Compound	Space group	Case	Functional	Remark	Result	experiment
WAlGe (110) surface	Fdd2	-	r2SCAN	-	work function 4.41 eV	-
YRh3Sn2	P6/mmm	-	r2SCAN	-	atomic volume 19.3 Å³/atom	-
Y3InSe5 (001) surface	P2/m	-	r2SCAN+rVV10	-	ionization potential 7.17 eV	-
ordered Mg1.5Cd0.5VF6 (201) surface	Cmm2	-	r2SCAN+U	may be polar	E_surf 0.75 J/m2	-
SrCa2(O2)3	C2/c	-	HSE06	-	calculated VBM–CBM gap 5.11 eV	-
LiMnP3O9	P-6c2	-	r2SCAN+U	-	max. atomic moment 4.34 μ_B; magnetization 0.00 T; FM stabilisation energy against the most favourable competing order -2 meV per magnetic atom	-
Sr4YBiSe4	I4/m	-	r2SCAN	-	atomic volume 31.1 Å³/atom	-
PdP4F12 (110) surface	I-43m	-	r2SCAN+rVV10	-	E_surf 0.10 J/m2	-
TaNb2O6	Pbcn	-	r2SCAN	the magnetic order is undecided	max. atomic moment 0.28 μ_B; magnetization 0.14 T; magnitude of the spin polarization at the Fermi level 62 %; FM stabilisation energy against the most favourable competing order 1 meV per magnetic atom	-
In5Zr8N11	P-3m1	-	r2SCAN	-	atomic volume 15.4 Å³/atom	-
Ca3Sn2As2Se2	P-3m1	-	r2SCAN+rVV10	-	atomic volume 25.9 Å³/atom	-
Nb2Mn2FeSi	C2/m	-	r2SCAN	-	calculated VBM–CBM gap 0.00 eV	-
Ca6ZrO8	Cmc21	(130) surface	r2SCAN	on (130), C next to Zr, H to O and Zr	activation barrier E_a for CH4(ads) dissociation calculated with the r2SCAN functional 0.79 eV; CH4 dissociation barrier starting from the gas-phase molecule at the r2SCAN level 0.60 eV; CH4 dissociation TS energy (r2SCAN) 0.60 eV	-
CsCa2Cl5	Cmmm	(010) surface	r2SCAN+rVV10	-	E_surf 0.31 J/m2	-
MgCrO4	I-4	-	r2SCAN0	-	formation energy from the elements -1.89 eV atom⁻¹	MgCrO4 (phase not stated): formation enthalpy = -2.3 eV/atom
YSn2O3Cl	P4/nmm	-	r2SCAN+rVV10	-	calculated VBM–CBM gap 2.05 eV	-